crystal & case & method & remark & result \\
\hline
InGaZnO₄ with an amorphous structure & O atom (bonded to 2 In, 1 Ga and 1 Zn; to 3 In and 1 Zn without the defect; 3.80 Å from the defect) at an O vacancy holding one H (charge -1; as H on metal; the missing O was bonded to 3 In and 1 Zn; nearest metals Zn at 1.5 Å, Zn at 1.7 Å, Zn at 1.8 Å, Zn at 2.4 Å and Zn at 3.2 Å) & r²SCAN & such values missed their lab check; a learned potential made the glass; metals trap two of the electrons, and in HSE06 such forms are almost never as stable as charge +1; includes a lasting rearrangement of the glass & quadrupole coupling C_Q of ¹⁷O 2.40 MHz; field-gradient asymmetry η 0.30 \\
α-cristobalite SiO₂(101) with 4.9 single Si-OH groups per nm² & reaction O-SiMe2(NMe2)* + H → O-SiMe(NMe2)(CH2)* + H2 (hydrogen abstraction by a radical; following O-H* + SiMe2(NMe2)2 → O-SiMe2(NMe2)* + HNMe2; the grafted Si is bonded to one O of the surface), 1.63 nm² surface cell & r²SCAN+rVV10 & - & H-H distance at the transition state (a bond that the reaction forms) 0.93 Å; C-H distance at the transition state (a bond that the reaction breaks) 1.36 Å; lower bound on the transition state's imaginary frequency 1171 cm-1 \\